C15 LaNi₂
functional: r²SCAN
plasma energy in r2SCAN: 3.68 eV
resistivity at 300 K of a square wire 8 nm wide in r2SCAN: 41.9 μΩ cm
phonon-limited resistivity at 77 K by Ziman's formula: 6.69 μΩ cm
Drude lifetime of the electrons at 300 K in r2SCAN: 11.2 fs
rise of the phonon-limited resistivity with temperature at 300 K in r2SCAN: 0.345 % per K
ratio of the highest to the lowest resistivity by direction in r2SCAN: 1.00

La4Ni3Ir (Pmm2)
functional: r²SCAN
plasma energy in r2SCAN: 4.22 eV
resistivity at 300 K of a square wire 8 nm wide in r2SCAN: 41.9 μΩ cm
phonon-limited resistivity at 77 K by Ziman's formula: 9.66 μΩ cm
Drude lifetime of the electrons at 300 K in r2SCAN: 6.3 fs
rise of the phonon-limited resistivity with temperature at 300 K in r2SCAN: 0.340 % per K
ratio of the highest to the lowest resistivity by direction in r2SCAN: 2.34

Hf₂Ge (No. 140)
functional: r²SCAN
plasma energy in r2SCAN: 3.82 eV
resistivity at 300 K of a square wire 8 nm wide in r2SCAN: 20.2 μΩ cm
phonon-limited resistivity at 77 K by Ziman's formula in r2SCAN: 3.94 μΩ cm
Drude lifetime of the electrons at 300 K in r2SCAN: 14.6 fs
rise of the phonon-limited resistivity with temperature at 300 K in r2SCAN: 0.355 % per K
ratio of the highest to the lowest resistivity by direction in r2SCAN: 2.61

AcIr2Sn2 (P4/nmm)
functional: r²SCAN
plasma energy in r2SCAN: 3.68 eV
resistivity at 300 K of a square wire 8 nm wide in r2SCAN: 47.3 μΩ cm
phonon-limited resistivity at 77 K by Ziman's formula in r2SCAN: 9.57 μΩ cm
Drude lifetime of the electrons at 300 K in r2SCAN: 8.1 fs
rise of the phonon-limited resistivity with temperature at 300 K in r2SCAN: 0.343 % per K
ratio of the highest to the lowest resistivity by direction in r2SCAN: 3.82

ScGa₂ (No. 65)
functional: r²SCAN
plasma energy in r2SCAN: 4.90 eV
resistivity at 300 K of a square wire 8 nm wide in r2SCAN: 31.1 μΩ cm
phonon-limited resistivity at 77 K by Ziman's formula: 3.62 μΩ cm
Drude lifetime of the electrons at 300 K in r2SCAN: 9.4 fs
rise of the phonon-limited resistivity with temperature at 300 K in r2SCAN: 0.361 % per K
ratio of the highest to the lowest resistivity by direction in r2SCAN: 1.53

Ti₅VC₅ (No. 12)
functional: r²SCAN
plasma energy in r2SCAN: 3.27 eV
resistivity at 300 K of a square wire 8 nm wide in r2SCAN: 49.0 μΩ cm
phonon-limited resistivity at 77 K by Ziman's formula in r2SCAN: 1.95 μΩ cm
Drude lifetime of the electrons at 300 K in r2SCAN: 13.9 fs
rise of the phonon-limited resistivity with temperature at 300 K in r2SCAN: 0.493 % per K
ratio of the highest to the lowest resistivity by direction in r2SCAN: 1.26

Ti₂Nb₂C₃ (No. 12)
functional: r²SCAN
plasma energy in r2SCAN: 3.25 eV
resistivity at 300 K of a square wire 8 nm wide in r2SCAN: 33.7 μΩ cm
phonon-limited resistivity at 77 K by Ziman's formula in r2SCAN: 2.26 μΩ cm
Drude lifetime of the electrons at 300 K: 16.7 fs
rise of the phonon-limited resistivity with temperature at 300 K in r2SCAN: 0.460 % per K
ratio of the highest to the lowest resistivity by direction in r2SCAN: 1.94

antiperovskite La₃PbC
functional: r²SCAN
plasma energy in r2SCAN: 2.95 eV
resistivity at 300 K of a square wire 8 nm wide in r2SCAN: 121.1 μΩ cm
phonon-limited resistivity at 77 K by Ziman's formula: 17.80 μΩ cm
Drude lifetime of the electrons at 300 K in r2SCAN: 5.7 fs
rise of the phonon-limited resistivity with temperature at 300 K in r2SCAN: 0.362 % per K
ratio of the highest to the lowest resistivity by direction in r2SCAN: 1.00

CaHg2 (P6/mmm)
functional: the bands' velocities (r2SCAN, with PBEsol's spin-orbit correction)
plasma energy in r2SCAN: 4.87 eV

La₄PtIn₁₂ (No. 229)
functional: r²SCAN
plasma energy in r2SCAN: 3.07 eV
resistivity at 300 K of a square wire 8 nm wide in r2SCAN: 65.7 μΩ cm
phonon-limited resistivity at 77 K by Ziman's formula in r2SCAN: 6.48 μΩ cm
Drude lifetime of the electrons at 300 K: 16.6 fs
rise of the phonon-limited resistivity with temperature at 300 K in r2SCAN: 0.345 % per K
ratio of the highest to the lowest resistivity by direction in r2SCAN: 1.00

NdIr₂Si₂ (No. 129)
functional: r²SCAN
plasma energy in r2SCAN: 4.16 eV
resistivity at 300 K of a square wire 8 nm wide in r2SCAN: 41.7 μΩ cm
phonon-limited resistivity at 77 K by Ziman's formula in r2SCAN: 7.03 μΩ cm
Drude lifetime of the electrons at 300 K in r2SCAN: 7.0 fs
rise of the phonon-limited resistivity with temperature at 300 K in r2SCAN: 0.365 % per K
ratio of the highest to the lowest resistivity by direction in r2SCAN: 3.72

Er₂CuGa (No. 123)
functional: r²SCAN
plasma energy in r2SCAN: 4.20 eV
resistivity at 300 K of a square wire 8 nm wide in r2SCAN: 44.8 μΩ cm
phonon-limited resistivity at 77 K by Ziman's formula in r2SCAN: 7.64 μΩ cm
Drude lifetime of the electrons at 300 K in r2SCAN: 7.5 fs
rise of the phonon-limited resistivity with temperature at 300 K in r2SCAN: 0.345 % per K
ratio of the highest to the lowest resistivity by direction in r2SCAN: 1.17

ScCuSi (Pnma)
functional: r²SCAN
plasma energy in r2SCAN: 2.09 eV
resistivity at 300 K of a square wire 8 nm wide in r2SCAN: 71.9 μΩ cm
phonon-limited resistivity at 77 K by Ziman's formula: 5.64 μΩ cm
Drude lifetime of the electrons at 300 K in r2SCAN: 22.6 fs
rise of the phonon-limited resistivity with temperature at 300 K in r2SCAN: 0.392 % per K
ratio of the highest to the lowest resistivity by direction in r2SCAN: 2.21

Y₃BiSe₂ (No. 164)
functional: r²SCAN
plasma energy in r2SCAN: 3.50 eV
resistivity at 300 K of a square wire 8 nm wide in r2SCAN: 71.8 μΩ cm
phonon-limited resistivity at 77 K by Ziman's formula in r2SCAN: 11.22 μΩ cm
Drude lifetime of the electrons at 300 K in r2SCAN: 6.9 fs
rise of the phonon-limited resistivity with temperature at 300 K in r2SCAN: 0.348 % per K
ratio of the highest to the lowest resistivity by direction: 1.60

La₃Bi₂Te (No. 71)
functional: r²SCAN
plasma energy in r2SCAN: 3.25 eV
resistivity at 300 K of a square wire 8 nm wide in r2SCAN: 48.4 μΩ cm
phonon-limited resistivity at 77 K by Ziman's formula: 5.35 μΩ cm
Drude lifetime of the electrons at 300 K in r2SCAN: 17.3 fs
rise of the phonon-limited resistivity with temperature at 300 K in r2SCAN: 0.346 % per K
ratio of the highest to the lowest resistivity by direction in r2SCAN: 1.06

LaPd2Al2 (P4/nmm)
functional: r²SCAN
plasma energy in r2SCAN: 4.31 eV
resistivity at 300 K of a square wire 8 nm wide in r2SCAN: 51.7 μΩ cm
phonon-limited resistivity at 77 K by Ziman's formula in r2SCAN: 10.69 μΩ cm
Drude lifetime of the electrons at 300 K in r2SCAN: 5.0 fs
rise of the phonon-limited resistivity with temperature at 300 K: 0.350 % per K
ratio of the highest to the lowest resistivity by direction in r2SCAN: 3.02